First-principles data

Q: What does DFT (PBEsol) give for a bismuth dopant on an yttrium site in fergusonite NbYO4 (substitution level 1/4)?
A: The substitution energy is 6.5 eV.

Task: estimate the LDA+U result for Fe substituting for Mn in quadruple perovskite CaCu3Mn4O12 (space group Im-3) (25% Fe) (remark: doubtful: the moment doesn't fit the electron count, so bands are partly filled on this k-mesh).
Answer: total spin magnetic moment of the cell 14.62 Bohr magnetons and largest local magnetic moment (spin contribution) 4.011 Bohr magnetons

Task: estimate the r2SCAN meta-GGA result for VTaGe (space group Imma).
Answer: mean atomic volume 15 Å^3/atom

Q: What does HSE06 hybrid DFT give for Al2Ga2B2AsP5 (space group C2)?
A: The mean nearest-neighbour (NN) distance of phosphorus for a coordination number of 4 is 2.233 angstrom and the mean nearest-neighbour (NN) distance of arsenic for a coordination number of 4 is 2.372 angstrom.

Task: estimate the DFT-LDA result for a neutral S-on-Se antisite (site 5 of 7) in Hf2Ti2SSe7 (space group P3m1) (36-atom cell).
Answer: density of states within about 0.4 eV of the Fermi energy 0.289 states/eV per atom

Q: What does r2SCAN meta-GGA give for the (11-20) surface of Nd2O2S (space group P-3m1) (3.9 Å film)?
A: The largest local magnetic moment (spin contribution) is 2.842 Bohr magnetons.

Task: estimate the HISS result for a (100)-oriented Ba2HgSbBi surface (space group Cmc21) (4.9 Å thick).
Answer: calculated lowest direct bandgap 1.482 eV

Q: What does HSE06 hybrid DFT give for a neutral Sn vacancy (8-fold site) in Pt3Sn2 (space group Cmcm) (30-atom cell, Pt-rich) (remark: doubtful: it includes the strain energy of another functional's geometry)?
A: The energy of formation is 1.2 eV.

Task: estimate the GW (G0W0 from r²SCAN) result for a chlorine dopant on an oxygen site in Cs3TeO4F (space group P-43m) (substitution level 1/16) (remark: doubtful).
Answer: calculated max. energy gap near E_F 3.241 eV

Q: What does r2SCAN meta-GGA give for the (001) surface of Zr4NbC4 (space group I4/m) (9.3 Å film)?
A: The E_surf is 1.7 J m-2.

Task: estimate the HSE06 hybrid DFT result for a sulfur dopant on a selenium site in a sheet of TeSe2 (substitution level 1/24).
Answer: calculated max. energy gap near E_F 0.943 eV and calculated gap between the highest occupied and lowest unoccupied levels 0.943 eV

Task: estimate the PET-OMAD-S (machine-learned potential) result for a (001)-oriented Ag4Pt7 surface (space group C2/m) (13.4 Å thick).
Answer: E_surf 1.7 J m-2

Task: estimate the r²SCAN+SOC result for a (110)-oriented PtSbAs surface (space group P21/c) (8.8 Å thick).
Answer: vacuum work function 4.6 eV

Q: What does HSE06 hybrid DFT give for a (101)-oriented Ti2HfSi2 surface (space group P4/mbm) (10.5 Å thick)?
A: The density of states within about 0.2 eV of the Fermi energy is 0.534 states/eV per atom.

Q: What does r2SCAN meta-GGA give for Zr5TiN (space group Cm)?
A: The density of states within about 0.4 eV of the Fermi energy is 0.872 states/eV per atom and the ΔE_mix vs. P-31m Zr6N and P-31m Ti6N is 26.93 meV/atom.

Q: What does HSE12s give for a (010)-oriented Al2GaAs2Sb surface (space group Imm2) (12.4 Å thick)?
A: The IP is 5.1 eV.

Task: estimate the MS-PBEl result for Ni3Si (space group Pm-3m).
Answer: density of states within about 0.4 eV of the Fermi energy 0.583 states/eV per atom

Task: estimate the HSE06 hybrid DFT result for a tin dopant on a gallium site (site 2 of 2) in Ga2AuAgSe4 (space group I-4) (12.5% Sn-doped).
Answer: calculated max. energy gap near E_F 0.342 eV and calculated gap between the highest occupied and lowest unoccupied levels 0.000 eV

Q: What does HSE06 hybrid DFT give for a (010)-oriented PbK2SSe surface (space group P21/m) (10.8 Å thick)?
A: The average nearest-neighbour interatomic distance is 2.815 angstrom, the film thickness measured between the outermost atomic centers is 10.06 angstrom and the smallest interatomic separation is 2.511 angstrom.

Task: estimate the HISS result for a (11-20)-oriented BiLi2RbCl6 surface (space group R-3) (9.9 Å thick) (remark: doubtful: it includes the strain energy of another functional's geometry).
Answer: E_surf 0.2 J m-2

Task: estimate the r2SCAN meta-GGA result for Bi5InCa2 (space group I4/mmm).
Answer: unit-cell edge length a 7.156 angstrom and cell parameter along the c axis 9.401 angstrom

Q: What does PBEsol+DMFT give for a thin (11-20)-oriented layer of Fe2LaSi (~8 Å thick, indexed on the ordered crystal's axes)?
A: The largest persistent d-electron local moment in the paramagnet is 1.084 Bohr magnetons, the maximum instantaneous local moment of a d shell is 2.033 Bohr magnetons and the ratio of the quasiparticle effective mass to the band mass is 2.530.

Task: estimate the HSE06+D3(BJ) result for neutral interstitial lithium in V3O7 (space group Pmmn) (calculated in a cell of 40 atoms).
Answer: calculated max. energy gap near E_F 0.939 eV, calculated gap between the highest occupied and lowest unoccupied levels 0.486 eV, total spin magnetic moment of the cell 5 Bohr magnetons and largest local magnetic moment (spin contribution) 0.755 Bohr magnetons

Task: estimate the DFT (PBEsol) result for an indium dopant on an aluminum site in AlNi4Ge (space group Pmc21) (substitution level 1/4).
Answer: density of states within about 0.4 eV of the Fermi energy 0.548 states/eV per atom

Q: What does r²SCAN+D3(BJ) give for Hf3TiBr10I2 (space group Cm)?
A: The ρ is 5.306 g/cm^3, the average nearest-neighbour interatomic distance is 2.672 angstrom, the unit-cell edge length a is 14.37 angstrom, the b lattice parameter is 11.65 angstrom, the cell parameter along the c axis is 6.999 angstrom and the conventional unit cell angle β is 119.1 degrees.

Task: estimate the HSE06 hybrid DFT result for Ti3Pt2PdZn2Al (space group Amm2).
Answer: density of states within about 0.4 eV of the Fermi energy 0.471 states/eV per atom

Task: estimate the HISS result for IrTa (space group Pmma).
Answer: density of states within about 0.4 eV of the Fermi energy 0.564 states/eV per atom

Task: estimate the DFT (PBEsol) result for a (110)-oriented Ti6C5 surface (space group C2/m) (8.7 Å thick).
Answer: density of states within about 0.2 eV of the Fermi energy 0.420 states/eV per atom

Task: estimate the DFT (PBEsol) result for a neutral Al vacancy (next to 8 Al, 2 Nb and 2 V) in NbVAl6 (space group P4/mmm) (32-atom cell, from the pure elements).
Answer: energy of formation 2.6 eV

Task: estimate the r2SCAN meta-GGA result for a neutral vacant germanium site in AlIr2Mn2Ti2Ge (space group P-4m2) (calculated in a cell of 32 atoms).
Answer: density of states within about 0.4 eV of the Fermi energy 0.499 states/eV per atom, spin polarisation near the Fermi level -5.85 %, total spin magnetic moment of the cell 10.09 Bohr magnetons and largest local magnetic moment (spin contribution) 3.279 Bohr magnetons

Q: What does DFT (PBEsol) give for a tellurium dopant on a bromine site (1-fold site) in InMgBr3 (space group Pnma) (8.33% Te-doped) (remark: doubtful)?
A: The total spin magnetic moment of the cell is 0.400 Bohr magnetons and the largest local magnetic moment (spin contribution) is 0.156 Bohr magnetons.

Q: What does TASK give for a (110)-oriented ordered Cd0.5Hg0.5S surface (space group I-42d) (4.1 Å thick)?
A: The EA is 3.3 eV.